Computed values

| formula | symmetry | system | theory | bulk modulus B<sub>0</sub> [GPa] |
|---|---|---|---|---|
| MgCdTe2 | P-4m2 | - | hybrid DFT (HSE06) | 38 |
| CuPt<sub>2</sub>Co<sub>3</sub> | C2/m | - | MACE-MPA-0 (machine-learned potential) | 204 |
| SrAuP | I-4m2 | - | HISS | 73 |
| GaAgSeSO<sub>8</sub> | C2/m | C2/m order with 100% unlike pairs | MACE-MPA-0+D3(BJ) (machine-learned potential) | 40 |
| Pd<sub>2</sub>Y<sub>2</sub>O<sub>5</sub> | P4<sub>2</sub>/m | on the lattice of Y2Co2O5 | DFT-PBEsol | 237 |
| Al<sub>5</sub>Cu<sub>2</sub>Ni<sub>2</sub>Ir | P4mm | - | DFT-PBEsol | 168 |
| FePd<sub>3</sub>Co<sub>2</sub> | Pmm2 | - | MACE-MPA-0 (machine-learned potential) | 172 |
| Ir<sub>2</sub>FeW | P4/mmm | - | DFT-PBEsol | 361 |
| MnCo2B4 | Immm | - | DFT-PBEsol | 310 |
| Nb3In | P4/mmm | - | DFT-PBEsol | 155 |
| Nb4W2PtCu | R-3m | - | SevenNet-0 (machine-learned potential) | 204 |
| Pt6CdAl | P4/mmm | on the lattice of Pt6InAl | DFT (r2SCAN) | 223 |